[HSE06] Fr3KBr2Cl2 [Cmmm]: avg. distance from Cl to its 6 NNs = 3.579 Å
[HSE06] Fr₃KBr₃Cl [Amm2]: avg. distance from Cl to its 6 NNs = 3.573 Å